Calculated properties

[HSEsol] Ti₄VNbSi₂C₈ (Pm): DOS near EF (about ±0.4 eV) = 0.226 states/eV per atom
[MS-PBEl] Ru₁₁Si₅ (Pm3̄m): DOS near EF (about ±0.4 eV) = 0.737 states/eV per atom, spin polarization near the Fermi level = -23.49 %, largest single-site spin moment (m_max) = 0.685 μ_B
[WC] Zr2ScFe2Cu (I4mm), +3.6% biaxial strain in the (110) plane: DOS near EF (about ±0.4 eV) = 0.824 states/eV per atom
[PBEsol] Pb₂Sr₃Ba₃SbGe₃ (C2), under biaxial strain of +1% in the (010) plane: DOS near EF (about ±0.4 eV) = 0.549 states/eV per atom, strain energy = 1.546 meV per atom, ⟨σ∥⟩ (tension positive) = 0.702 GPa